Calculated properties

compound  method  average phonon broadening relative to mode frequency at room temperature from the BTE with the r2SCAN functional [%]
cubic trihafnium tetranitride  Boltzmann equation in r2SCAN  1.37